Simulation summary

compound, space group, system, theory, result
BaLa2Te4, No. 63, "Sb_Te (next to 2 Ba and 2 La), 1 in 16", DFT-r2SCAN, net μ_spin per cell 1 μ_B; maximum site-projected spin moment 0.507 μ_B
FeGe2, No. 140, "Na_Ge, 1 in 16", DFT-r2SCAN, density of states N(E) averaged over approximately EF ± 0.4 eV 0.422 states/eV per atom; spin polarization around the Fermi energy -13.28 %; net μ_spin per cell 14.13 μ_B; maximum site-projected spin moment 2.214 μ_B
BaLaAgS3, No. 11, -, MACE-MPA-0 (machine-learned potential), B0 54 GPa
Mo3Al2C, No. 213, "In_Al, 1 in 8", DFT-PBEsol, density of states N(E) averaged over approximately EF ± 0.4 eV 0.656 states/eV per atom
MgB4, No. 62, "Au_B (6-fold site), 1 in 32", AM05, calculated energy of the lowest unoccupied state relative to the highest occupied state 0.000 eV
HfNb3CN2, No. 5, -, optB88-vdW, density of states N(E) averaged over approximately EF ± 0.4 eV 0.414 states/eV per atom
RbMgSb, P4/nmm, "neutral Sb vacancy, 48-atom cell", DFT-r2SCAN, net μ_spin per cell 1 μ_B; maximum site-projected spin moment 0.056 μ_B
In6AlSb7, No. 1, "neutral v_Sb (site 1 of 7), 28-atom cell, from the pure elements", DFT-PBEsol, energy of formation 2.4 eV